When As substituting for Ge in A15 V3Ge (space group Pm-3n) (site fraction 1/8) is calculated with LDA, the density of states within about 0.4 eV of the Fermi energy is 1.269 states/eV per atom.
When Zr3IrNi2Zn3 (space group P-62m) is calculated with vdW-DF3-opt1, the density of states within about 0.4 eV of the Fermi energy is 0.749 states/eV per atom.
We ran LDA on Se substituting for S (5-fold site) in In3S4 (space group P-1) (site fraction 1/20) and found that its density of states within about 0.4 eV of the Fermi energy is 0.203 states/eV per atom.
We ran rev-vdW-DF2 on Sb substituting for W in W2MoReS8 (space group Imm2) (site fraction 1/4) (remark: doubtful: the average over energy may be far from the value at the Fermi level itself, and can even change the other way) and found that its density of states within about 0.4 eV of the Fermi energy is 0.371 states/eV per atom.